Computed values

According to WC, MnPdS2 [R-3m] has a magnetization M of 0.5 μ_B/atom.
According to r2SCAN, Cr₂TaHfC₄ [P2/m, no. 10] (remark: not the ground state) has a bulk modulus B_0 of 254 GPa.
According to PBEsol, CoPd₅ [Cmmm, no. 65] (at 5 GPa) has a density of electronic states g(E) within roughly 0.2 eV on either side of the Fermi level of 1.388 states/eV per atom, a spin polarization near E_F of -52.17 % and a max. atomic spin moment m_s of 2.084 Bohr magnetons.
At the r2SCAN level, Cd₅HgO₆ [C2/m, no. 12] (-0.8% biaxial strain in the (001) plane) shows a lattice parameter a of 5.781 angstrom, a lattice parameter b of 9.991 angstrom, a unit-cell parameter c of 5.865 angstrom, a volumetric mass density of 8.925 g/cm³, an average nearest-neighbor distance ⟨d_NN⟩ of 2.336 angstrom and a shortest Cd–neighbor distance in the first coordination shell of 2.305 angstrom.
At the HSE06 level, Cd₂Sn₂ZnSe₅ [R3m, no. 160] (at 4.5 GPa) shows a calculated electronic band gap of 0.0 eV.
According to SevenNet-l3i5 (machine-learned potential), ScPt₆Ga [P4/mmm, no. 123] has a VRH shear modulus G of 63.52 GPa, an E_Hill of 172.3 GPa, a second-order elastic constant C11 of 267.1 GPa, a second-order elastic constant C12 of 169.3 GPa, a second-order elastic constant C13 of 162.2 GPa and a second-order elastic constant C33 of 278.9 GPa.
At the PBEsol level, NaBeAs [P4/nmm, no. 129] shows an elastic-constant Debye temperature T_D of 390.3 K.
At the mBEEF level, InMnGaCl₆ [P312, no. 149] (spins ferromagnetic) shows a mean atomic volume of 29 Å3/atom.
At the PBEsol0 level, LiZnInSe₃ [Cm, no. 8] shows a calculated lowest direct bandgap of 2.861 eV.
According to r2SCAN, ordered ScZr₀.₅Ti₀.₅Co₂ [P4/mmm, no. 123] (+3.6% biaxial strain in the (100) plane) (remark: doubtful) has a magnetization M of 0.3 μ_B/atom.
At the GW (G₀W₀@HSE06) level, CuNbS₃ [R-3, no. 148] shows an optical absorption threshold at 10 per micron of 0.929 eV, a reflectance R at λ = 589 nm of 51.11 %, a real part of the complex refractive index at 589 nm of 3.055, an imaginary part of the refractive index at 589 nm of 2.924, a real part of the complex refractive index at 193 nm of 1.787 and an imaginary part of the refractive index at 193 nm of 1.651.
At the rMS-RPBEl level, NbCo₄Ge₃ [I4/mmm, no. 139] (remark: doubtful: it includes the strain energy of another functional's geometry) shows a heat of formation of -0.2 eV/atom.
At the HSE06 level, NaLiZnS₂ [I-4m2, no. 119] shows a mean atomic volume of 19 Å3/atom.
According to r2SCAN, Pd2NiIn [P4/mmm] has a bulk modulus B_0 of 161 GPa.
At the SevenNet-l3i5+D3(BJ) (machine-learned potential) level, ordered Ga₀.₆₂₅Al₀.₃₇₅Se₀.₆₂₅S₀.₃₇₅ [P3m1, no. 156] shows a heat of formation of -0.7 eV/atom.
According to PBEsol, CaAu5Si2 [Immm] has a bulk modulus B_0 of 117 GPa.